When interstitial H in a stack of amorphous HfO2 between Ti3AlC(001) electrodes (4.0 Å inside the electrode from interface 1, 7.2×10¹³ per cm²) is calculated with LAK (remark: one site in one model; only its sign was checked against measurements), the electron barrier shift (positive for an increase in effective work function) is 0.03 eV.